[DFT (LDA)] V3Cu2 [I4/mmm], at 9 GPa: volume per atom = 11.5 A^3/atom
[EAM (force field)] TaMo4 [I4/m]: volume per atom = 16.0 A^3/atom